melt-quenched amorphous InGaZnO4 (quench rate 3 K/ps), Zn atom (bonded to 4 O; 2.55 Å from the defect) at an O vacancy holding one H (charge +1; as H on metal; the missing O was bonded to 3 Ga; nearest metals Ga at 1.6 Å, Ga at 2.1 Å, Ga at 2.7 Å, Ga at 2.8 Å and In at 3.3 Å)
functional: DFT (r2SCAN)
remark: not checked against measurements; a learned potential made the glass; includes a lasting rearrangement of the glass; without the cell's charged background, about 0.2 eV higher per unit of positive charge; with the core hole its sign may differ
Zn 1s binding energy shift in the initial-state approximation, relative to the Zn mean in the pristine film: -0.45 eV
initial-state Zn 1s core-level shift (CLS) from the same atom's binding energy in the pristine structure: 0.13 eV